Computed values

TPSS run on AlRhCa2O6 (C2/m, No. 12) finished: average DOS within approximately ±0.2 eV of the Fermi level = 0.407 states/eV per atom, spin polarization P close to the Fermi level = -46.56 %, largest single-site spin moment (m_max) = 0.928 Bohr magnetons
rVV10 run on C4H2N10O7 (Pc), at 6 GPa finished: direction-averaged hole mass mh (harmonic mean) = 2.780 mₑ
DFT-HSE06 run on La4Mg4N4SO3 (Cm, No. 8), (001)-plane biaxial strain: +1.5% finished: calculated band-gap energy = 1.85 eV
DFT-r2SCAN run on Li2ThBi2 (P-3m1), at 2 GPa finished: calculated min. direct gap = 1.195 eV
DFT-HSE06 run on FeS2 (Pnnm, No. 58), at the lattice parameters of FeSe2 finished: calculated min. direct gap = 2.726 eV
vdW-DF run on TiAl3-type InPd3 (I4/mmm, No. 139) finished: average DOS within approximately ±0.2 eV of the Fermi level = 0.386 states/eV per atom, Fermi velocity averaged over the Fermi surface = 6.665 10⁵ m/s
DFT-r2SCAN run on SbBPAs (R3m, No. 160) finished: mean atomic volume = 18.9 Å³/atom
DFT-r2SCAN run on SrSb4O6Br2 (I4/mmm, No. 139) finished: calculated band-gap energy = 0.36 eV
DFT-PBEsol run on PbIn2CaCl6 (R3, No. 146) finished: mean atomic volume = 30.9 Å³/atom
HSE03 run on Ni3PtS6 (R3, No. 146) finished: calculated band-gap energy = 0.00 eV
SevenNet-0 (machine-learned potential) run on SmCo2P2 (I4/mmm), +0.8% uniaxial strain along [001] finished: energy difference ΔE with respect to the unstrained lattice = 0.224 meV/atom, applied uniaxial stress (σ > 0 for tension) = 0.597 GPa
DFT-r2SCAN run on ScLaO3 (P2/c, No. 13) (remark: doubtful: it includes the strain energy of another functional's geometry) finished: formation energy = -3.70 eV/atom
DFT-r2SCAN run on Pd5YSe (P4/mmm, No. 123) finished: optical reflectance for 589 nm light = 51.90 %, n(193 nm) = 1.260, Im(ñ) at 193 nm = 1.741
DFT-PBEsol run on In4Al4Cr3 (Cm, No. 8) (remark: not the ground state) finished: average DOS within approximately ±0.4 eV of the Fermi level = 0.576 states/eV per atom, spin polarization P close to the Fermi level = -16.29 %, largest single-site spin moment (m_max) = 2.540 Bohr magnetons
DFT-HSE06 run on In2Sn2Te5 (P-3m1, No. 164), P-3m1 atomic arrangement with 0% mixed pairs (remark: doubtful: it includes the strain energy of another functional's geometry) finished: configurational energy relative to the ordered P-3m1 structure containing 29% unlike pairs = 6.600 meV/atom
DFT-r2SCAN run on ZrGe2SiO8 (Cmmm) finished: formation energy = -2.48 eV/atom